compound	system	method	result
polar Pca2₁ ZrO₂ containing Ca on 3.12% of cation sites together with compensating O-site vacancies on 1.56% of O sites	(111) film at -1% biaxial strain, one quasi-random Zr31CaO63 cell, lowest unconstrained path found for polarization reversal in 32 formula units	r2SCAN+rVV10	volume per cation site (at the transition state) 33.74 Å³; calculated band gap (at the transition state) 4.29 eV
wurtzite GaN with Sc on 41.7% of the cation sites, with the dopants filling adjacent basal planes in turn	stress-free, Ga28Sc20N48 cell	r2SCAN+rVV10	volume per cation site 25.08 Å³; c/a ratio 1.601; mean internal parameter u 0.3816
w-AlN:B with B at 20.8% of cation sites	stress-free, one quasi-random Al38B10N48 cell, lowest unconstrained path found for polarization reversal in 48 formula units	r2SCAN+rVV10	volume per cation site (at the transition state) 19.08 Å³; c/a ratio (at the transition state) 1.629; calculated band gap (at the transition state) 4.58 eV
zinc blende AlN with Li on 4.17% of the cation sites and Ti on 8.33% of the cation sites	stress-free, one quasi-random Al42Ti4Li2N48 cell	r2SCAN+rVV10	volume per cation site 21.19 Å³